Compound & Symmetry & Theory & Result \\
\hline
Ac2RuAl intermetallic & Pmmn & r2SCAN+rVV10 & density ρ 8.36 g cm⁻³; E_hull (compound itself excluded from the hull) 96 meV/atom; cohesive energy 4.80 eV/atom; density of states at the Fermi level 0.77 per eV per atom \\
BaCuSi & P63/mmc & r2SCAN meta-GGA & heat of formation -0.31 eV/atom \\
hafnium tin oxide (HfSnO4) & Cmmm & an optimally tuned hybrid (PBE-based, with a spin-orbit correction) & theoretical energy difference ΔEg between the smallest direct and fundamental band gaps using the optimally tuned (OT) hybrid 0.00 eV \\
Ag3PaTe4 & P-43m & r2SCAN+rVV10 & heat of formation -0.29 eV/atom \\